Computed values

PBEsol + Boltzmann transport with a constant mean free path predicts that Nb3S4 [P63/m] (r2SCAN structure) (remark: not checked against measurements) has a relative resistivity change in a transverse magnetic field (orbital effect, averaged over three axes, B times mean free path of 100 T nm) of 2.4 %, a relative resistivity change in a transverse magnetic field (orbital effect, averaged over three axes, B times mean free path of 1000 T nm) of 76 %, a three-axis-averaged longitudinal orbital magnetoresistance at Bλ = 100 T·nm of 1.2 % and a three-axis-averaged longitudinal orbital magnetoresistance at Bλ = 1000 T·nm of 29 %.
r²SCAN ΔSCF on r²SCAN+rVV10 geometries gives an N atom (in C6H20HfN3O3Sn; bonded to 2 C and Sn; one of 2 alike) of the adsorbed product of the step Hf-O-H* + Sn(NMe2)4 → Hf-O-Sn(NMe2)3* + HNMe2 (earlier: HfCl4 binds at O-H and loses Cl as HCl, then H2O replaces the grafted group's Cl with OH, releasing HCl (three times)) on hydroxylated α-cristobalite SiO₂(101) (single silanols, 4.9 OH/nm²) (coverage = 0.61/nm2) (remark: not checked against measurements; the product may have lower forms) a N 1s core-level shift relative to N bonded to 2 C and Sn in gas-phase Sn(NMe2)4 of 0.72 eV, an initial-state term of the nitrogen 1s core-level shift (CLS), taking nitrogen bonded to 2 C and Sn in an isolated Sn[N(CH₃)₂]₄ molecule as zero of 1.17 eV and a final-state (screening) part of the N 1s shift (relative to N bonded to 2 C and Sn in gaseous Sn(NMe2)4) of -0.45 eV.